crystal  symmetry  case  functional  remark  result  measured
PdTe  R-3m  Se substituting for Te, 1 in 14  LDA  doubtful: it includes the strain energy of another functional's geometry  substitution energy 0.15 eV  -
Sc2HfB6  P6/mmm  (10-10) surface plane, 4.7 Å thick layer  r²SCAN+SOC  -  work function 4.08 eV  -
ScTiCo4Ga6  Amm2  -  HISS  -  calculated band gap 0.00 eV  -
Pd3Cu3In2  Pmmm  Pt atom occupying a Pd lattice site (site 2 of 3), substitution level 1/12  HISS  -  density of states within about 0.4 eV of the Fermi level 0.247 states/eV per atom  -
CoPdSb2  P-3m1  (10-10) surface plane, 13.7 Å thick layer  r2SCAN  -  work function 4.73 eV  -
Zr3CAs  Cmcm  -  r²SCAN+rVV10  -  volume 17.2 Å³ per atom  -
tungstenite (WS2)  P63/mmc  La atom occupying a W lattice site, substitution level 1/8  DD-RSH-CAM  doubtful: the moment doesn't fit the electron count, so bands are partly filled on this k-mesh  calculated widest gap near the Fermi level 0.364 eV; calculated gap between filled and empty levels 0.000 eV; net spin moment of the cell 1.5 μB; largest spin moment on one atom 0.336 μB  undoped WS2 (P63/mmc): band gap 1.35 eV (indirect)
Ca2Pt2Cd  -  (010) film, about 9 Å thick  BLYP  -  work function 2.62 eV  -
Ta6V7  R-3m  (10-11) surface plane, 4.3 Å thick layer  PET-OMat-S (machine-learned potential)  -  surface energy 2.66 J/m²  -
AuCuInSn3  P3m1  -  r2SCAN  -  density of states within about 0.4 eV of the Fermi level 0.370 states/eV per atom  -
InGaP2  Cm  -  HSE06  -  lattice constant a 13.30 Å; lattice constant b 4.008 Å; lattice constant c 6.980 Å; density 4.466 g/cm³; mean distance to the nearest neighbour 2.414 Å; β of the conventional cell 99.82 °  -
RaMnSbF  P4/nmm  (101) surface plane, 8.2 Å thick layer  HSE03  not the ground state  net magnetic moment 1.23 μB per atom  -